Simulation summary

formula  case  method  remark  length of the shortest adsorbate-to-surface C-O bond [angstrom]
acetylacetone (enol) adsorbed on bare RuO2(110)  coverage 0.85 per nm², intact  vdW-DF2  at best metastable, as a reacted form is lower in r2SCAN+rVV10  1.37